| Formula | Symmetry | System | Method | Remark | Result | measured |
|---|---|---|---|---|---|---|
| Mg6SnO8 | Fm-3m | -1.5% isotropic strain within the (001) plane | HSE06 | - | density 4.280 g/cm³; mean distance to the nearest neighbour 2.068 Å; shortest distance from Mg to its first shell of neighbours 2.100 Å; longest distance from Mg to its first shell of neighbours 2.159 Å; strain normal to the (001) plane 1.216 % | - |
| ordered InSe1.25S0.75 | Cm | Cm ordering, 33% unlike pairs | HSE06+D3 | - | density 5.245 g/cm³; mean distance to the nearest neighbour 2.478 Å; lattice constant a 22.37 Å; lattice constant b 3.839 Å; lattice constant c 7.163 Å; β of the conventional cell 102.0 ° | - |
| Sc6N | P-31m | - | r2SCAN | - | density 3.123 g/cm³; mean distance to the nearest neighbour 2.230 Å; lattice constant a 5.718 Å; lattice constant c 5.328 Å; mean distance from the N site to its 6 nearest neighbours 2.230 Å | - |
| C16H12Te2 | P21/c | - | HSE06+D3 | - | density 2.063 g/cm³; mean distance to the nearest neighbour 1.213 Å; lattice constant a 14.30 Å; lattice constant b 7.196 Å; lattice constant c 18.99 Å; β of the conventional cell 130.8 ° | - |
| Si3NbHf2N6 | P3m1 | - | r2SCAN | - | density 8.915 g/cm³; mean distance to the nearest neighbour 2.014 Å; lattice constant a 2.853 Å; lattice constant c 16.34 Å; mean distance from the Si site to its 6 nearest neighbours 1.952 Å | - |
| GeO2 | P6322 | - | PBEsol | - | density 3.292 g/cm³; mean distance to the nearest neighbour 1.736 Å; lattice constant a 5.143 Å; lattice constant c 9.215 Å; mean distance from the Ge site to its 4 nearest neighbours 1.743 Å | GeO2 (rutile, P42/mnm): density 6.2777 g/cm³ (298 K, X-ray density) |
| Ni3InSn3 | Cm | - | PBEsol | - | density 8.784 g/cm³; mean distance to the nearest neighbour 2.562 Å; lattice constant a 12.18 Å; lattice constant b 4.055 Å; lattice constant c 5.138 Å; β of the conventional cell 105.5 ° | - |
| Ba2MnS4 | Fmmm | - | r2SCAN | not the ground state | density 4.388 g/cm³; mean distance to the nearest neighbour 2.604 Å; lattice constant a 6.680 Å; lattice constant b 6.681 Å; lattice constant c 15.53 Å; mean distance from the S site to its first shell of neighbours 2.382 Å | - |